Crystal  Symmetry  Functional  Result
InAs₂O₆  No. 161  DFT-HSE06  theoretical smallest valence-to-conduction band separation at the same k-point 3.72 eV; theoretical band gap including spin-orbit coupling 3.62 eV; mass per unit volume 4.48 g/cm3; energy relative to competing phases 89 meV per atom
AgHfF₇  No. 4  r2SCAN+rVV10  mass per unit volume 6.10 g/cm3; energy relative to competing phases 99 meV per atom; cohesive energy 4.50 eV per atom